DFT results

| formula | symmetry | case | method | remark | result |
|---|---|---|---|---|---|
| interstitial molecular N₂ in amorphous In-Ga-Zn-O with In:Ga:Zn of 3:1:2 | - | at a site beside a void where it rests at charge 0 as an N2 molecule, with N bonded to no metal, and N bonded to no metal, Fermi level at the conduction band minimum, against N2 gas | DD-PBE0 | a learned potential made the glass; not checked against measurements; without dispersion; one site in one model | E_form, charge state 0 0.89 eV |
| SiH₂ adsorbed on the Si-terminated CoSi₂(111) surface | - | - | rev-vdW-DF2 | this method missed its lab check | ΔE_form (ref. SiH₄(g) and H₂(g)) -0.78 eV |
| chlorine interstitial (Cl_i) in amorphous In-Ga oxide with In:Ga = 1:2 | - | at a site where it rests at charge -1 as a chloride ion, with Cl bonded to Ga at 2.27 Å, Ga at 2.61 Å, Fermi level at the conduction band minimum, against ½Cl2 | HISS | a learned potential made the glass; not checked against measurements; one site in one model | E_form, charge state -1 -1.04 eV |
| F on O's site in amorphous In-Ga-Zn oxide (In:Ga:Zn = 5:1:6) | - | at an O site originally bonded to Zn at 2.02 Å, In at 2.14 Å, Zn at 2.24 Å, In at 2.36 Å, Fermi level at the conduction band minimum, against ½F2 and ½O2 | HSE | a learned potential made the glass; not checked against measurements; one site in one model | E_form, charge state +1 -1.59 eV |
| CH₃C(C)C_ads on rhodium (111) | - | - | rev-vdW-DF2 | this method missed its lab check | ΔE_form (ref. CH₄(g) and H₂(g)) 4.14 eV |
| Al(CH₃)₃Cl adsorbed on NiAl(110) exposing both Al and Ni atoms | - | - | r²SCAN+rVV10//rev-vdW-DF2 | the same calculation in rev-vdW-DF2 missed its lab check | formation energy w.r.t. Al(s) + CH₄(g) + HCl(g) + H₂(g) 0.31 eV |
| CCHCHC_ads on iridium (211) | - | - | rev-vdW-DF2 | this method missed its lab check | ΔE_form (ref. CH₄(g) and H₂(g)) 3.72 eV |
| V_N near the Si₃N₄/Al₀.₂₅Ga₀.₇₅N interface on the polar faces of Al₀.₂₅Ga₀.₇₅N | - | 3.7 Å into the amorphous Si3N4 from interface 2, the N face, (000-1), of Al0.25Ga0.75N against Si3N4, at a site bonded to 3 Si, Fermi level at the VBM of Al0.25Ga0.75N, against N2 molecules | r²SCAN | one site in one model; includes a wider rearrangement of the stack; the carrier is trapped on other atoms nearby; not converged with the cell's size; not checked against measurements | E_form(q = 0) 1.79 eV |
| F dopant at the O site of amorphous In-Zn-O with cation ratio In:Zn = 2:1 | - | at an O site originally bonded to Zn at 2.07 Å, Zn at 2.10 Å, In at 2.17 Å, In at 2.32 Å, Fermi level at the conduction band minimum, against ½F2 and ½O2 | HSE | a learned potential made the glass; not checked against measurements; one site in one model | E_form, charge state +1 -1.81 eV |
| CH₃C(C)CCH₃ adsorbed at the Ru/Si-terminated (110) face of CsCl-type RuSi | - | - | r²SCAN+rVV10//rev-vdW-DF2 | the same calculation in rev-vdW-DF2 missed its lab check | ΔE_form (ref. CH₄(g) and H₂(g)) 5.33 eV |
| NbC | Fm-3m | neutral C vacancy | r²SCAN | not checked against measurements | defect formation energy with the carbon chemical potential set to diamond 0.06 eV |
| O vacancy near the interface of orthorhombic Hf₀.₅Zr₀.₅O₂(100) on amorphous SiO₂ | - | 5.7 Å into the amorphous SiO2 from interface 1, at a site bonded to 2 Si, Fermi level at the VBM of orthorhombic Hf0.5Zr0.5O2, against O2 molecules | HISS | one site in one model; not checked against measurements | E_form(q = 0) 5.80 eV |
| CH3CH2CH adsorbed on Al-terminated γ-TiAl(110) | - | - | rev-vdW-DF2 | this method missed its lab check | ΔE_form (ref. CH₄(g) and H₂(g)) 1.83 eV |
| (CH₃)₃CN adsorbed on the Si-terminated Mo₅Si₃(110) surface | - | - | optB88-vdW//rev-vdW-DF2 | the same calculation in rev-vdW-DF2 missed its lab check | formation energy relative to CH₄(g), NH₃(g) and H₂(g) 1.35 eV |
| CH3CCHCCH adsorbed on Sc/Si-terminated ScSi(010) (axes c < a < b) | - | - | rev-vdW-DF2 | this method missed its lab check | ΔE_form (ref. CH₄(g) and H₂(g)) 5.22 eV |
| Ti(N(CH3)2)3Cp adsorbed on Al-terminated Al3Ti(110) | - | - | r²SCAN+rVV10//rev-vdW-DF2 | the same calculation in rev-vdW-DF2 missed its lab check | formation energy E_f with respect to Ti(N(CH₃)₂)3Cp(g) -1.19 eV; formation energy w.r.t. Ti(s) + CH₄(g) + NH₃(g) + H₂(g) 9.47 eV |